harmonic transition-state theory on RPBE//rev-vdW-DF2 run on the reaction SiBr(CH3)3* → Si(CH3)3* + Br* on W(110) finished: log10 of the forward rate constant in s⁻¹ (200 °C) = 6.3, log10 of the forward rate constant in s⁻¹ (300 °C) = 7.4, log10 of the forward rate constant in s⁻¹ (400 °C) = 8.1, log10 of the backward rate constant in s⁻¹ (300 °C, per site at unit coverages) = -0.6, log10 of the reaction probability per collision from the gas (300 °C) = -9.9
harmonic transition-state theory on r2SCAN+rVV10//rev-vdW-DF2 run on loss of one H atom from adsorbed IrH(PF3)3 to the Al/Ir-terminated IrAl(110) surface, leaving Ir(PF3)3* and H* (remark: the same calculation in rev-vdW-DF2 missed its lab check on barriers) finished: log10 of the forward rate constant in s⁻¹ (200 °C) = 12.7, log10 of the forward rate constant in s⁻¹ (300 °C) = 12.8, log10 of the forward rate constant in s⁻¹ (400 °C) = 12.9, log10 of the backward rate constant in s⁻¹ (300 °C, per site at unit coverages) = 10.8
harmonic transition-state theory on RPBE//rev-vdW-DF2 run on elementary step Mo(CH2CHCHCH2)2* + O* → Mo(CH2CHCHCH2)(CH2CHCCH2)* + OH* on Mo(110) (remark: the barrier may be far too high, as the path may not begin at the reactant's lowest pose) finished: log10 of the forward rate constant in s⁻¹ (200 °C, per site at unit coverages) = -2.6, log10 of the forward rate constant in s⁻¹ (300 °C, per site at unit coverages) = 0.2, log10 of the forward rate constant in s⁻¹ (400 °C, per site at unit coverages) = 2.2, log10 of the backward rate constant in s⁻¹ (300 °C, per site at unit coverages) = 8.1
harmonic transition-state theory on rev-vdW-DF2 run on decomposition of the SiO adsorbate to O and Si adatoms on rhodium (211) (remark: this method missed its lab check on barriers) finished: log10 of the forward rate constant in s⁻¹ (200 °C) = -0.9, log10 of the forward rate constant in s⁻¹ (300 °C) = 1.5, log10 of the forward rate constant in s⁻¹ (400 °C) = 3.2, log10 of the backward rate constant in s⁻¹ (300 °C, per site at unit coverages) = 3.6, log10 of the reaction probability per collision from the gas (300 °C) = 0.0
harmonic transition-state theory on rev-vdW-DF2 run on MoOCl(a) → MoCl(a) + O(a) on the Si-terminated (110) face of Mo3Si (remark: this method missed its lab check on barriers; no saddle was found on the path) finished: log10 of the forward rate constant in s⁻¹ (200 °C) = 4.1, log10 of the forward rate constant in s⁻¹ (300 °C) = 5.8, log10 of the forward rate constant in s⁻¹ (400 °C) = 7.0, log10 of the backward rate constant in s⁻¹ (300 °C, per site at unit coverages) = 8.3
harmonic transition-state theory on rev-vdW-DF2 run on NH2_ads + O_ads → NH_ads + OH_ads over IrSi(011) with Si termination (cell axes b < a < c) (remark: this method missed its lab check on barriers; a lower minimum lies just before the saddle) finished: log10 of the forward rate constant in s⁻¹ (200 °C, per site at unit coverages) = 12.2, log10 of the forward rate constant in s⁻¹ (300 °C, per site at unit coverages) = 12.1, log10 of the forward rate constant in s⁻¹ (400 °C, per site at unit coverages) = 12.1
harmonic transition-state theory on rev-vdW-DF2 run on Al(CH3)2ClI(a) → Al(CH3)2I(a) + Cl(a) on the Al-terminated (110) face of Al3Ti (remark: this method missed its lab check on barriers; a lower path, on which other bonds change too, may exist) finished: log10 of the forward rate constant in s⁻¹ (200 °C) = 5.3, log10 of the forward rate constant in s⁻¹ (300 °C) = 6.7, log10 of the forward rate constant in s⁻¹ (400 °C) = 7.6
harmonic transition-state theory on r2SCAN+rVV10//rev-vdW-DF2 run on fragmentation of surface-bound CH2NH into CH2 and NH adsorbates on ZrSi2(021) (Si as the terminating layer, unit cell edges c < a < b) (remark: the same calculation in rev-vdW-DF2 missed its lab check on barriers) finished: log10 of the forward rate constant in s⁻¹ (200 °C) = 4.2, log10 of the forward rate constant in s⁻¹ (300 °C) = 5.8, log10 of the forward rate constant in s⁻¹ (400 °C) = 7.0, log10 of the backward rate constant in s⁻¹ (300 °C, per site at unit coverages) = -4.3, log10 of the reaction probability per collision from the gas (300 °C) = 0.0
harmonic transition-state theory on rev-vdW-DF2 run on surface reaction TaBr5(ads) + AlH3(ads) → AlH3Br(ads) + TaBr4(ads) on Al-terminated Al3Ta(110) (remark: this method missed its lab check on barriers) finished: log10 of the forward rate constant in s⁻¹ (200 °C, per site at unit coverages) = 4.3, log10 of the forward rate constant in s⁻¹ (300 °C, per site at unit coverages) = 5.8, log10 of the forward rate constant in s⁻¹ (400 °C, per site at unit coverages) = 6.9, log10 of the backward rate constant in s⁻¹ (300 °C, per site at unit coverages) = -4.1
harmonic transition-state theory on rev-vdW-DF2 run on reaction of Ti(CH3CH(CH3)O)(NH)* with H* to form Ti(NH)* and CH3CH(CH3)OH* on N/Ti-terminated TiN(100) (remark: this method missed its lab check on barriers; the saddle is only one stage's, and another may be higher; DFT didn't follow the whole path) finished: log10 of the forward rate constant in s⁻¹ (200 °C, per site at unit coverages) = -9.3, log10 of the forward rate constant in s⁻¹ (300 °C, per site at unit coverages) = -5.2, log10 of the forward rate constant in s⁻¹ (400 °C, per site at unit coverages) = -2.4, log10 of the backward rate constant in s⁻¹ (300 °C, per site at unit coverages) = 11.1
harmonic transition-state theory on rev-vdW-DF2 run on *NH3 → *NH2 + *H on Ru(0001) predosed with oxygen to 7.9 atoms nm⁻², 1.02 nm² cell (remark: this method missed its lab check on clean surfaces' barriers) finished: log10 of the forward rate constant in s⁻¹ (200 °C) = -3.1, log10 of the forward rate constant in s⁻¹ (300 °C) = -0.2, log10 of the forward rate constant in s⁻¹ (400 °C) = 1.9, log10 of the backward rate constant in s⁻¹ (300 °C, per site at unit coverages) = 5.8, log10 of the reaction probability per collision from the gas (300 °C, if the layer doesn't block it) = -4.6
harmonic transition-state theory on RPBE//rev-vdW-DF2 run on the reaction TiCl* → Ti* + Cl* on Si-terminated C49-TiSi2(021) (axes a < c < b) (remark: the surface itself rearranges) finished: log10 of the forward rate constant in s⁻¹ (200 °C) = -4.3, log10 of the forward rate constant in s⁻¹ (300 °C) = -1.5, log10 of the forward rate constant in s⁻¹ (400 °C) = 0.5, log10 of the backward rate constant in s⁻¹ (300 °C, per site at unit coverages) = 7.1
harmonic transition-state theory on r2SCAN+rVV10//rev-vdW-DF2 run on SiFI_ads → SiI_ads + F_ads on silicon-terminated tetragonal WSi2(112) (remark: the same calculation in rev-vdW-DF2 missed its lab check on barriers) finished: log10 of the forward rate constant in s⁻¹ (200 °C) = 4.1, log10 of the forward rate constant in s⁻¹ (300 °C) = 5.6, log10 of the forward rate constant in s⁻¹ (400 °C) = 6.7, log10 of the backward rate constant in s⁻¹ (300 °C, per site at unit coverages) = 2.5
harmonic transition-state theory on optB88-vdW//rev-vdW-DF2 run on reaction MoO2Cl2* + Si* → MoO2Cl* + SiCl* on Si-terminated hexagonal MoSi2(10-11) (remark: the same calculation in rev-vdW-DF2 missed its lab check on barriers) finished: log10 of the forward rate constant in s⁻¹ (200 °C, per site at unit coverages) = 3.0, log10 of the forward rate constant in s⁻¹ (300 °C, per site at unit coverages) = 4.7, log10 of the forward rate constant in s⁻¹ (400 °C, per site at unit coverages) = 5.9, log10 of the backward rate constant in s⁻¹ (300 °C, per site at unit coverages) = 1.5
harmonic transition-state theory on r2SCAN+rVV10//rev-vdW-DF2 run on reaction Al(Me-amd)(C2H5)* → Al(C2H5)* + Me-amd* on Al-terminated θ-CuAl2(001), Me-amd: N,N'-dimethylacetamidinate (remark: the same calculation in rev-vdW-DF2 missed its lab check on barriers; the saddle has no imaginary mode on a rigid slab; DFT didn't follow the whole path) finished: log10 of the forward rate constant in s⁻¹ (200 °C) = 4.2, log10 of the forward rate constant in s⁻¹ (300 °C) = 5.8, log10 of the forward rate constant in s⁻¹ (400 °C) = 6.9, log10 of the backward rate constant in s⁻¹ (300 °C, per site at unit coverages) = 5.4
harmonic transition-state theory on RPBE//rev-vdW-DF2 run on the reaction Ru(acac)(CO)* → Ru(acac)* + CO* on Ru/Si-terminated CsCl-type RuSi(110), acac: acetylacetonate finished: log10 of the forward rate constant in s⁻¹ (200 °C) = 9.2, log10 of the forward rate constant in s⁻¹ (300 °C) = 10.1, log10 of the forward rate constant in s⁻¹ (400 °C) = 10.6, log10 of the backward rate constant in s⁻¹ (300 °C, per site at unit coverages) = 5.9
harmonic transition-state theory on rev-vdW-DF2 run on the reaction O3* → O2* + O* on Ni(111) (remark: this method missed its lab check on barriers; a stray imaginary mode, so a lower structure may lie near; it probably has a faster way to split; no saddle, as the path falls straight to the products) finished: log10 of the forward rate constant in s⁻¹ (200 °C) = 7.3, log10 of the forward rate constant in s⁻¹ (300 °C) = 8.2, log10 of the forward rate constant in s⁻¹ (400 °C) = 8.8
harmonic transition-state theory on RPBE//rev-vdW-DF2 run on the reaction SiI3* → SiI2* + I* on Si-terminated TaSi2(10-12) finished: log10 of the forward rate constant in s⁻¹ (200 °C) = 11.5, log10 of the forward rate constant in s⁻¹ (300 °C) = 11.7, log10 of the forward rate constant in s⁻¹ (400 °C) = 11.8
harmonic transition-state theory on RPBE//rev-vdW-DF2 run on the reaction SiH2I2* → SiHI2* + H* on Si-terminated NiSi2(111) (remark: the reactant is unbound in this method, so this means little) finished: log10 of the forward rate constant in s⁻¹ (200 °C) = 6.1, log10 of the forward rate constant in s⁻¹ (300 °C) = 7.3, log10 of the forward rate constant in s⁻¹ (400 °C) = 8.2
harmonic transition-state theory on r2SCAN+rVV10//rev-vdW-DF2 run on CH2CHCH(a) → CHCHCH(a) + H(a) on the Al-terminated (100) face of RuAl (remark: the same calculation in rev-vdW-DF2 missed its lab check on barriers) finished: log10 of the forward rate constant in s⁻¹ (200 °C) = -1.4, log10 of the forward rate constant in s⁻¹ (300 °C) = 1.1, log10 of the forward rate constant in s⁻¹ (400 °C) = 2.9, log10 of the backward rate constant in s⁻¹ (300 °C, per site at unit coverages) = 2.1
harmonic transition-state theory on RPBE//rev-vdW-DF2 run on reaction Co(cyclo[CCHCHCHCH])(CO)2* → Co(CO)2* + cyclo[CCHCHCHCH]* on Co/Si-terminated CoSi(100) (remark: the barrier may be far too high, as the path may not begin at the reactant's lowest pose; only an estimate, as no saddle converged) finished: log10 of the forward rate constant in s⁻¹ (200 °C) = 5.8, log10 of the forward rate constant in s⁻¹ (300 °C) = 7.3, log10 of the forward rate constant in s⁻¹ (400 °C) = 8.3, log10 of the backward rate constant in s⁻¹ (300 °C, per site at unit coverages) = 8.6
harmonic transition-state theory on RPBE//rev-vdW-DF2 run on the reaction Ir(C2H5)F5* → Ir(C2H4)F5* + H* on Ir(111) (remark: further bonds break past the saddle) finished: log10 of the forward rate constant in s⁻¹ (200 °C) = 0.0, log10 of the forward rate constant in s⁻¹ (300 °C) = 2.1, log10 of the forward rate constant in s⁻¹ (400 °C) = 3.6, log10 of the backward rate constant in s⁻¹ (300 °C, per site at unit coverages) = -0.1
harmonic transition-state theory on rev-vdW-DF2 run on the reaction NH2* → NH* + H* on Al/Rh-terminated RhAl(110) (remark: this method missed its lab check on barriers) finished: log10 of the forward rate constant in s⁻¹ (200 °C) = 4.9, log10 of the forward rate constant in s⁻¹ (300 °C) = 6.4, log10 of the forward rate constant in s⁻¹ (400 °C) = 7.4, log10 of the backward rate constant in s⁻¹ (300 °C, per site at unit coverages) = 2.8
harmonic transition-state theory on r2SCAN+rVV10//rev-vdW-DF2 run on reaction Co(acac)* + H* → Co* + Hacac* on Al/Co-terminated CoAl(110), Hacac: acetylacetone (enol), acac: acetylacetonate (remark: the same calculation in rev-vdW-DF2 missed its lab check on barriers; the energy of spin polarization is rev-vdW-DF2's; the program warned about an electronic state; may be too high, as its change with spin is borrowed; only an estimate, as no saddle converged; the slab's lower magnetic state isn't used) finished: log10 of the forward rate constant in s⁻¹ (200 °C, per site at unit coverages) = -16.2, log10 of the forward rate constant in s⁻¹ (300 °C, per site at unit coverages) = -10.9, log10 of the forward rate constant in s⁻¹ (400 °C, per site at unit coverages) = -7.1, log10 of the backward rate constant in s⁻¹ (300 °C, per site at unit coverages) = 1.8
harmonic transition-state theory on RPBE//rev-vdW-DF2 run on the reaction CH3NH2* → CH3* + NH2* on N-terminated ε-TaN(10-11) finished: log10 of the forward rate constant in s⁻¹ (200 °C) = -5.7, log10 of the forward rate constant in s⁻¹ (300 °C) = -2.5, log10 of the forward rate constant in s⁻¹ (400 °C) = -0.2, log10 of the backward rate constant in s⁻¹ (300 °C, per site at unit coverages) = -15.1, log10 of the reaction probability per collision from the gas (300 °C) = -8.7
harmonic transition-state theory on RPBE//rev-vdW-DF2 run on the reaction Ni(tmeda)Cl2* → Ni(tmeda)Cl* + Cl* on Ni/Si-terminated NiSi(111), tmeda: tetramethylethylenediamine (remark: may be bound too weakly, as this method favours another spin; it probably has a faster way to split; further bonds break past the saddle) finished: log10 of the forward rate constant in s⁻¹ (200 °C) = 12.0, log10 of the forward rate constant in s⁻¹ (300 °C) = 12.1, log10 of the forward rate constant in s⁻¹ (400 °C) = 12.2, log10 of the backward rate constant in s⁻¹ (300 °C, per site at unit coverages) = -2.6, log10 of the reaction probability per collision from the gas (300 °C) = -1.1
harmonic transition-state theory on r2SCAN+rVV10//rev-vdW-DF2 run on surface reaction Nb(CH3)3Cl2(ads) + SiCl3(ads) → Nb(CH3)3Cl(ads) + SiCl4(ads) on Si-terminated NbSi2(10-12) (remark: the same calculation in rev-vdW-DF2 missed its lab check on barriers; the surface itself rearranges; only an estimate, as no saddle converged) finished: log10 of the forward rate constant in s⁻¹ (200 °C, per site at unit coverages) = -0.7, log10 of the forward rate constant in s⁻¹ (300 °C, per site at unit coverages) = 1.8, log10 of the forward rate constant in s⁻¹ (400 °C, per site at unit coverages) = 3.6, log10 of the backward rate constant in s⁻¹ (300 °C, per site at unit coverages) = 2.9
harmonic transition-state theory on optB88-vdW//rev-vdW-DF2 run on reaction Al(CH3CH(CH2)CH3)(EtCp)* → Al(CH3CH(CH2)CH3)* + (EtCp)* on Al/Ni-terminated NiAl(110) (remark: the same calculation in rev-vdW-DF2 missed its lab check on barriers) finished: log10 of the forward rate constant in s⁻¹ (200 °C) = 6.7, log10 of the forward rate constant in s⁻¹ (300 °C) = 7.7, log10 of the forward rate constant in s⁻¹ (400 °C) = 8.4, log10 of the backward rate constant in s⁻¹ (300 °C, per site at unit coverages) = 9.6
harmonic transition-state theory on optB88-vdW//rev-vdW-DF2 run on the reaction NiF2* → NiF* + F* on Ni-terminated δ-Ni2Si(100) (axes b < a < c) (remark: the same calculation in rev-vdW-DF2 missed its lab check on barriers; a pose with a barely broken bond is lower; no saddle, as the path falls straight to the products) finished: log10 of the forward rate constant in s⁻¹ (200 °C) = 12.6, log10 of the forward rate constant in s⁻¹ (300 °C) = 12.6, log10 of the forward rate constant in s⁻¹ (400 °C) = 12.6
harmonic transition-state theory on rev-vdW-DF2 run on the reaction BHOC(CF3)(CHC(CF3)(O))* → BOC(CF3)(CHC(CF3)(O))* + H* on Cu(111) (remark: this method missed its lab check on barriers) finished: log10 of the forward rate constant in s⁻¹ (200 °C) = 8.9, log10 of the forward rate constant in s⁻¹ (300 °C) = 9.9, log10 of the forward rate constant in s⁻¹ (400 °C) = 10.5, log10 of the backward rate constant in s⁻¹ (300 °C, per site at unit coverages) = 9.8
harmonic transition-state theory on RPBE//rev-vdW-DF2 run on elementary step *HfNF → *HfF + *N on the Hf/N-terminated (100) facet of HfN (remark: the saddle has no imaginary mode on a rigid slab; the program warned about an electronic state) finished: log10 of the forward rate constant in s⁻¹ (200 °C) = -18.4, log10 of the forward rate constant in s⁻¹ (300 °C) = -12.8, log10 of the forward rate constant in s⁻¹ (400 °C) = -8.9
harmonic transition-state theory on RPBE//rev-vdW-DF2 run on HCHO* dissociation to HCO* + H* at the (0001) surface of cobalt finished: log10 of the forward rate constant in s⁻¹ (200 °C) = 11.6, log10 of the forward rate constant in s⁻¹ (300 °C) = 11.9, log10 of the forward rate constant in s⁻¹ (400 °C) = 12.1, log10 of the backward rate constant in s⁻¹ (300 °C, per site at unit coverages) = 9.0, log10 of the reaction probability per collision from the gas (300 °C) = -3.4